We ran DFT (r2SCAN) on Ti substituting for Sc in rock-salt ScSe in Fm-3m (1 in 16) and found that its D(E) averaged from about 0.4 eV below to about 0.4 eV above E_F is 0.631 states/eV per atom.